Calculated properties

DD-PBE0 on HSE06 geometries run on rutile GeO2 (P42/mnm), Mo on Ge's site, charge 0, spin 1, about D2h symmetry, nucleus: Ge with 6 O at 1.88 to 1.90 Å, 3.45 Å from the atom with the most spin, mean of 4 alike finished: nuclear quadrupole coupling constant CQ of ⁷³Ge = 14.0 MHz, integrated spin magnetization in the atom's Voronoi volume = 0.004 electrons